Formula & System & Functional & Remark & Relative change in ideal tensile strength, (σ_max − σ_max(clean GB))/σ_max(clean GB) [%] \\
\hline
bcc W Σ9(114)[1-10] symmetric tilt grain boundary containing interstitial C & one C atom per 0.21 nm² of boundary, pulled along its normal at 0 K with the lateral lattice held, 34-site bicrystal 4.5 Å across at its narrowest with boundaries 13 Å apart & PBEsol & not checked against measurements & 19.5 \\
Ga substituting for Ag at the Σ5 (310)[001] symmetric tilt grain boundary in fcc Ag & one Ga atom per 0.27 nm² of boundary, pulled along its normal at 0 K with the lateral lattice held, 40-site bicrystal 4.1 Å across at its narrowest with boundaries 13 Å apart & PBEsol & not checked against measurements; too small to tell from the scatter between runs & 2.1 \\
Se segregated to a substitutional site at the Σ5 (310)[001] STGB in fcc Cu & one Se atom per 0.20 nm² of boundary, pulled along its normal at 0 K with the lateral lattice held, 40-site bicrystal 3.6 Å across at its narrowest with boundaries 12 Å apart & PBEsol & not checked against measurements & -29.1 \\